DFT results

Within DFT-HSE06, the W_In-H complex near the amorphous Al2O3/bixbyite In2O3(001) interface (located in bixbyite-type In2O3 at a distance of 6.6 Å from interface 1) (remark: one site in one model; this method missed its lab check) is found to have an isotropic hyperfine coupling constant A_iso of the 183W nucleus with the most spin density, charge state +1 of -121.8 MHz.

tungsten on the gallium site with added hydrogen near the interface of a-SiO2 on a-InGaZnO4 (at a depth of 2.7 Å in amorphous InGaZnO4 from interface 1) was studied in DFT-HSE06 (remark: one site in one model; this method missed its lab check), where its isotropic hyperfine coupling constant A_iso of the 183W nucleus with the most spin density, charge state +1 equals -124.8 MHz.

Within DFT-HSE06, tungsten on the gallium site with added hydrogen near the interface of a-HfO2 on a-InGa3Zn2O8 (at a depth of 5.8 Å in amorphous InGa3Zn2O8 from interface 1) (remark: one site in one model; this method missed its lab check) is found to have an isotropic hyperfine coupling constant A_iso of the 183W nucleus with the most spin density, charge state +3 of -154.7 MHz.